[r2SCAN] ZrNb3C4 (Cmmm): ρλ along the worst axis = 10.7 ×10⁻¹⁶ Ω m²
[r2SCAN+rVV10] Ag8 Bi1 Te6 (No. 148): ρλ along the worst axis = 102 ×10⁻¹⁶ Ω m²
[r2SCAN] Cd1 Sc1 Sn1 (No. 65): ρλ along the worst axis = 21.8 ×10⁻¹⁶ Ω m²
[r2SCAN] SrIr3 (R-3m): ρλ along the worst axis = 18.1 ×10⁻¹⁶ Ω m²
[r2SCAN] Y2PdZn3Ga4 (P-4m2): ρλ along the worst axis = 15.4 ×10⁻¹⁶ Ω m²
[r2SCAN] C4 Rh1 Sc3 (No. 12): ρλ along the worst axis = 89.0 ×10⁻¹⁶ Ω m²
[r2SCAN] Au1 Ga3 Zr4 (No. 25): ρλ along the worst axis = 42.8 ×10⁻¹⁶ Ω m²
[r2SCAN] Nb1 Pd1 Ru1 (No. 63): ρλ along the worst axis = 28.3 ×10⁻¹⁶ Ω m²
[r2SCAN] As3 Sc8 Se1 Te4 (No. 166): ρλ along the worst axis = 44.0 ×10⁻¹⁶ Ω m²
[r2SCAN] Ir3 Ti5 (No. 193): ρλ along the worst axis = 27.9 ×10⁻¹⁶ Ω m², current spin polarization = 3 %
[r2SCAN] Al8 Mo1 Rh2 (No. 71): ρλ along the worst axis = 118 ×10⁻¹⁶ Ω m², current spin polarization = 23 %
[r2SCAN+rVV10] La3 N1 Sb1 (No. 65): ρλ along the worst axis = 41.1 ×10⁻¹⁶ Ω m²